Simulation summary

NdRu₂P₂ (I4/mmm) was studied in r2SCAN (remark: metallic, and in good metals electrons carry most of the heat), where its ratio of bulk to shear moduli (K/G) equals 1.53, its longitudinal wave velocity equals 4.97 km s⁻¹, its shear-wave speed cs equals 2.94 km s⁻¹, its average elastic wave velocity vm equals 3.25 km s⁻¹, its Debye temp. equals 378 K and its minimum lattice thermal conductivity equals 0.92 W/(m·K).
Mn₂InO₅ (Pbam) was studied in r2SCAN+U, where its ratio of bulk to shear moduli (K/G) equals 2.58, its longitudinal wave velocity equals 6.41 km s⁻¹, its shear-wave speed cs equals 3.24 km s⁻¹, its average elastic wave velocity vm equals 3.63 km s⁻¹, its Debye temp. equals 490 K and its minimum lattice thermal conductivity equals 1.5 W/(m·K).